Calculations on Ru-site Ni (Ni_{Ru}) in hexagonal MoPt3Ru3Ta (space group P-6m2, #187) (1/9 substitution) with HSE06 yield a density of states within about 0.4 eV of the Fermi energy of 0.467 states/eV per atom.